DFT results

* ordered GeSe0.5Te0.5 (I-42d): GGA-PBEsol density of states within about 0.2 eV of the Fermi level 0.435 states/eV per atom
* potassium sodium lanthanum iodide (KNa2LaI6) (R3): PET-MAD-S 1.6 (machine-learned potential) volume 43.0 Å³ per atom
* TaPd2In (P4/mmm): r²SCAN (remark: doubtful) phonon-limited resistivity at 300 K 21.7 μΩ cm
* Hf-Mo-Co compound HfMoCo4 (F-43m): r2SCAN+rVV10 density of states within about 0.2 eV of the Fermi level 1.561 states/eV per atom
* ordered Sn0.5Ge0.25Si0.25 (R3m): DFT-LDA density of states within about 0.2 eV of the Fermi level 0.082 states/eV per atom
* Al4NP2As (Cm), with the lattice vectors of Ga4NP2As: HSE calculated band gap 0.96 eV
* SrBeSbH (P3m1): DFT-LDA volume 17.8 Å³ per atom
* RbInO2 (R-3m), +3% uniaxial strain along [0001]: BEEF-vdW volume 16.8 Å³ per atom
* Pd-Ni-Au-In compound PdNiAuIn (Pmmm), under biaxial strain of -3% in the (001) plane, other dimensions fixed: GGA-PBEsol density of states within about 0.2 eV of the Fermi level 0.261 states/eV per atom, energy relative to the unstrained cell 35.51 meV/atom, mean in-plane stress, positive in tension -13.52 GPa
* calcium copper nitride (CaCuN) (P4_2/mmc): HLE17 (remark: doubtful) hole mass (harmonic mean over directions) 1.663 m_e
* 1T-PtTe2, -0.5% uniaxial deformation along [11-20]: GGA-PBEsol density of states within about 0.2 eV of the Fermi level 0.419 states/eV per atom, mean Fermi velocity 5.802 10⁵ m/s, energy relative to the unstrained cell 0.263 meV/atom, uniaxial stress, positive in tension -0.588 GPa
* ordered GaSe0.75S1.25 (P1), under biaxial strain of +2.4% in the (001) plane, other dimensions fixed: HSE calculated band gap 1.86 eV